Compound, Case, Method, Remark, Result
amorphous In-Ga-Mg oxide (In:Ga:Mg = 1:1:1), -, HSE06 hybrid DFT, "a learned potential made the glass; not checked against measurements; this method's gaps are too narrow, to judge by measurements on In-Ga-Zn oxides; larger cells give narrower gaps", calculated Eg with tail states 2.93 eV
hydroxylated m-ZrO2(-111) slab carrying 4.5 bridging OH per nm², "reaction [C6H5N]H* + Hf(NMe2)4 → [C6H5N]Hf(NMe2)3* + HNMe2 (Hf(NMe2)4 = tetrakis(dimethylamido)hafnium) at a full inhibitor layer of aniline (bound by aniline + OH* → C6H6N* + H2O; 2.3 per nm²), less one molecule per cell,, A = 1.33 nm², P = 10 Pa", transition-state theory on r2SCAN+rVV10, "not checked against measurements; from a constrained structure, not a true saddle; the top may be a constrained point on the way into the layer; with estimated vibrations", "log10 of the site-normalized net reaction rate in s⁻¹ at 150 °C, with competing channels neglected 2.5; log10 of the site-normalized net reaction rate in s⁻¹ at 250 °C, with competing channels neglected 0.5; log10 of the site-normalized net reaction rate in s⁻¹ at 350 °C, with competing channels neglected -0.8"